When the GeMo2O6 (111) surface [P42/mnm, #136] is calculated with r²SCAN, the E_surf is 1.5 J m⁻².
We ran r²SCAN on SrZr3Sb4 [Fmmm] and found that its calculated band gap Eg is 0.0 eV.
When Ta5Zn [P4/mmm, #123] is calculated with r²SCAN, the ρ_calc is 15.52 g/cm³, the energy relative to the most stable decomposition products is 54 meV per atom, the cohesive energy is 6.88 eV per atom and the Fermi-level density of states is 0.88 per eV per atom.
When Cd3Zn [P63/mmc, #194] is calculated with r2SCAN+rVV10, the ρ_calc is 8.45 g/cm³, the energy relative to the most stable decomposition products is 55 meV per atom, the cohesive energy is 1.36 eV per atom and the Fermi-level density of states is 0.22 per eV per atom.
We ran r²SCAN on the SrLaAlTiO6 (100) surface [P4bm, #100] and found that its ionization energy is 6.3 eV.
We ran HSE06 on K2MgZn5O7 [Pmn21, #31] and found that its volume per atom is 13 Å^3/atom.
We ran r²SCAN on Zr20Sb12N3I [P-31m, #162] and found that its volume per atom is 21 Å^3/atom.
We ran r2SCAN+rVV10 on the point defect V_Ag (q = 0) in LiTlAgInSe4 [I-4, #82] (Ag-rich conditions) and found that its formation energy is 1.1 eV.
When PbH6C2P2O6 [P63] is calculated with r2SCAN+rVV10, the formation enthalpy is -1.1 eV per atom.
When the WCo2Zn (331) surface [Fm-3m, #225] is calculated with r²SCAN, the E_surf is 2.9 J m⁻².
We ran r2SCAN+rVV10 on OsInGa2 [P-421m] and found that its calculated band gap Eg is 0.3 eV.
When Dy2Ge2O7 pyrochlore is calculated with r²SCAN, the volume per atom is 11 Å^3/atom.
When Sc2GaAlO6 [P21/c] is calculated with r²SCAN, the formation enthalpy is -3.2 eV per atom.
When the (12-32) surface of Ni3CoTe8 [R-3m] (no spin) is calculated with r²SCAN, the E_surf is 0.5 J m⁻².
When the point defect F_i in kyanite (Al2SiO5) [P-1, #2] is calculated with r2SCAN, against HSE06's band edges, the donor depth below Ec is 5.37 eV, the acceptor transition level relative to the valence band maximum is 2.33 eV and the deepest defect transition level, from the nearer of the VBM and CBM is 2.33 eV.
When Hf2ZrAlN [Cmcm, #63] is calculated with r²SCAN, the volume per atom is 17 Å^3/atom.